We ran r2SCAN on tetragonal As2 Cu1 U1 in P4/nmm, tetragonal and found that its first-step mass gain due to Mg uptake is 8.1 %.
When a Fm$\bar{3}$m Au(110)/Fm$\bar{3}$m Rb$_{2}$O(111) stack is calculated with r2SCAN+rVV10, the minimum interfacial distance is 3.33 angstrom and the dipole potential step across the interface is 3.38 eV.
We ran r2SCAN+rVV10 on a P$\bar{6}$2m Pt$_{2}$Ge(10$\bar{1}$0)/Im$\bar{3}$m Fe(110) stack and found that its separation work is 4.11 J m⁻², its minimum interfacial distance is 2.47 angstrom and its work function of Pt$_{2}$Ge minus that of Fe is 0.00162 eV.
When the Pm$\bar{3}$m BaSnO$_{3}$(100)/Fd$\bar{3}$m Si(100) heterojunction is calculated with r2SCAN+rVV10 with HSE06 band edges, the valence band offset E$_{v}$(BaSnO$_{3}$) − E$_{v}$(Si) is -2.69 eV and the conduction band offset E$_{c}$(BaSnO$_{3}$) − E$_{c}$(Si) is -1.22 eV.
We ran r2SCAN+rVV10 with HSE06 band edges on 1L-ZrSSe/1L-PtTeS and found that its conduction band offset E$_{c}$(ZrSSe) − E$_{c}$(PtTeS) is 0.274 eV.
When the Fm$\bar{3}$m Li$_{2}$Se(110)/I$\bar{4}$2m Cu$_{2}$CdGeTe$_{4}$(001) heterojunction is calculated with r2SCAN+rVV10 with HSE06 band edges, the valence band offset E$_{v}$(Li$_{2}$Se) − E$_{v}$(Cu$_{2}$CdGeTe$_{4}$) is -1.48 eV and the conduction band offset E$_{c}$(Li$_{2}$Se) − E$_{c}$(Cu$_{2}$CdGeTe$_{4}$) is 1.67 eV.
When a Fm$\bar{3}$m TiC(100)/P4$_{2}$/mnm GeO$_{2}$(100) stack is calculated with r2SCAN+rVV10 (remark: this method failed a lab check: work of separation), the separation work is 0.529 J m⁻².
We ran r2SCAN+rVV10 on a Fm$\bar{3}$m MgO(100)/F$\bar{4}$3m YNiSb(100) stack and found that its separation work is 0.804 J m⁻², its minimum interfacial distance is 1.99 angstrom and its dipole potential step across the interface is -1.38 eV.
When P-1 HfZrO4(001) [baddeleyite (001)] on P42/nmc ZrO2(001) is calculated with r2SCAN+rVV10 with HSE06 band edges, the valence band offset E$_{v}$(HfZrO$_{4}$) − E$_{v}$(ZrO$_{2}$) is 0.577 eV and the conduction band offset E$_{c}$(HfZrO$_{4}$) − E$_{c}$(ZrO$_{2}$) is 0.253 eV.
When a Pm$\bar{3}$m NbO(100)/P$\bar{3}$m1 Ta$_{2}$C(01$\bar{1}$1) stack, lattice match 2 is calculated with r2SCAN+rVV10, the separation work is 4.27 J m⁻², the minimum interfacial distance is 2.22 angstrom and the work function of NbO minus that of Ta$_{2}$C is -1.47 eV.
When a P$\bar{4}$m2 InGaSb$_{2}$(100) [zincblende (110)]/F$\bar{4}$3m InSb(110) stack is calculated with r2SCAN+rVV10, the separation work is 1.16 J m⁻², the minimum interfacial distance is 2.67 angstrom and the dipole potential step across the interface is 0.111 eV.
When Pm-3m YPd3(110) on Pm-3m ScPt(110), fit 3 is calculated with r2SCAN+rVV10, the separation work is 3.14 J m⁻², the minimum interfacial distance is 2.44 angstrom and the work function of YPd$_{3}$ minus that of ScPt is 0.787 eV.
We ran PBEsol against the same mixture relaxed again on hexagonal Cu2 Li1 Sn1 in P6$_{3}$/mmc, hexagonal (compare: mixture) and found that its PBEsol energy relative to the mixture of competing phases is 2 meV atom⁻¹.
We ran r2SCAN+rVV10 with HSE06 band edges on the F$\bar{4}$3m ScPtSb(110)/F$\bar{4}$3m InSb(110) heterojunction and found that its valence band offset E$_{v}$(ScPtSb) − E$_{v}$(InSb) is 0.598 eV and its conduction band offset E$_{c}$(ScPtSb) − E$_{c}$(InSb) is 1.29 eV.
When the Fe$_{3}$Ca/amorphous HfO$_{2}$ interface is calculated with r2SCAN (remark: a learned potential made the glass; this method failed a lab check: effective work function on HfO₂), the Φ$_{m}$,eff is 3.35 eV.
We ran r2SCAN with hybrid band edges on amorphous Al$_{0.5}$Ta$_{0.5}$O$_{1.71}$N$_{0.19}$/4H-SiC (remark: a learned potential made the glass) and found that its valence band offset E$_{v}$(4H-SiC) − E$_{v}$(Al$_{0.5}$Ta$_{0.5}$O$_{1.71}$N$_{0.19}$) is 1.97 eV.
We ran r2SCAN+rVV10 on a P4$_{2}$/n Hf$_{3}$Ge(110)/C2/c PrNbO$_{4}$(010) stack and found that its minimum interfacial distance is 2.01 angstrom and its dipole potential step across the interface is 0.252 eV.
When a C2/c Ta$_{2}$O$_{5}$(100)/Pbcn MgNb$_{2}$O$_{6}$(100) stack is calculated with r2SCAN+rVV10, the separation work is 1.63 J m⁻², the minimum interfacial distance is 2.05 angstrom and the dipole potential step across the interface is 1.84 eV.
When a Fm$\bar{3}$m Pb(110)/Cmcm InI(010) stack is calculated with r2SCAN+rVV10 (remark: this method failed a lab check: work of separation), the separation work is 0.425 J m⁻².
When Pnma NiSi(111) on P-3m1 Sm2O2S(01-11) is calculated with r2SCAN+rVV10 (remark: this method failed a lab check: work of separation), the separation work is 1.28 J m⁻².
When monolayer MoSe$_{2}$/Nb(110) is calculated with r2SCAN+rVV10, the unrelaxed W$_{sep}$ is 1.72 J m⁻², the interface distance d is 2.38 angstrom, the work function Φ of the contact is 4.61 eV and the vacuum level shift on adding the 2D layer is -0.114 eV.
When a C2/m In$_{2}$Si$_{2}$O$_{7}$(110)/P6$_{3}$/mmc BN(0001) stack is calculated with r2SCAN+rVV10, the separation work is 0.333 J m⁻², the minimum interfacial distance is 2.95 angstrom and the dipole potential step across the interface is 0.260 eV.
We ran r2SCAN+rVV10 with HSE06 band edges on Ir(001) on HfO2(−111) (baddeleyite structure) and found that its Schottky barrier to the conduction band is 2.69 eV.
We ran HSE06 with spin–orbit coupling on the In$_{0.4375}$Al$_{0.375}$Ga$_{0.1875}$Sb–In$_{0.875}$Ga$_{0.125}$As$_{0.25}$Sb$_{0.75}$ heterointerface on a (001) In$_{0.8125}$Ga$_{0.1875}$Sb substrate (remark: a layer has next to no gap) and found that its conduction band offset E$_{c}$(In$_{0.875}$Ga$_{0.125}$As$_{0.25}$Sb$_{0.75}$) − E$_{c}$(In$_{0.4375}$Al$_{0.375}$Ga$_{0.1875}$Sb) is -0.644 eV, its valence band offset E$_{v}$(In$_{0.4375}$Al$_{0.375}$Ga$_{0.1875}$Sb) − E$_{v}$(In$_{0.875}$Ga$_{0.125}$As$_{0.25}$Sb$_{0.75}$) is -0.0349 eV, its theoretical E$_{g}$(In$_{0.4375}$Al$_{0.375}$Ga$_{0.1875}$Sb) is 0.540 eV and its theoretical E$_{g}$(In$_{0.875}$Ga$_{0.125}$As$_{0.25}$Sb$_{0.75}$) is -0.139 eV.